Compound	System	Method	Remark	IAO atomic charge of phosphorus in the electronic ground state [e]
Al₂O₃ on (001) silicon	added P atom (bonded to 1 O at 1.65 Å and 2 Si at 2.30 to 2.31 Å; 0.5 Å into the Si from the interface) at a Si dangling bond (backed by two Si and one O) with P in place of the Si (charge 0; 0.5 Å into the Si from the interface) in a stack	hybrid DFT (HSE06)	one small model of the interface	0.38